The recoil ejection of Hf from the surface of fluorinated monoclinic HfO₂(001) with a bridging-F coverage of 7.6 nm⁻² (kick 25° from the outward normal at a random open azimuth to the Hf atom, which has 4 Hf-O and 2 Hf-F bonds to the surface and lies 1.13 Å below the highest atom, 1.06 nm² cell at 0 K) was studied in r2SCAN molecular dynamics (remark: not checked against measurements; may be off, as the trajectory didn't conserve energy well; a weaker kick sends it skimming sideways, and might free it in the end), where its threshold kick energy for the Hf to escape as Hf₂F₂O₃ equals 29.7 eV.

Within r2SCAN ΔSCF on r2SCAN+rVV10 geometries, a C atom (in C5H13AlO; bonded to 3 H and Al; one of 2 alike) of reacted AlMe2(OiPr) (turned into C5H14AlO2 (with OH from the slab, on Si)) on Si₀.₅Ge₀.₅(100) surface with OH bound to the Si atom and H to the Ge atom of each dimer, on alternating sides of the row (surface coverage 0.82 nm⁻²) (remark: not checked against measurements; one random arrangement of the alloy; other products may be lower) is found to have a C 1s binding energy shift relative to C bonded to 3 H and Al in gas-phase AlMe2(OiPr) of -1.76 eV, an initial-state part of the C 1s shift (relative to C bonded to 3 H and Al in gaseous AlMe2(OiPr)) of -0.64 eV and a final-state (screening) part of the C 1s shift relative to C bonded to 3 H and Al in gaseous AlMe2(OiPr) of -1.12 eV.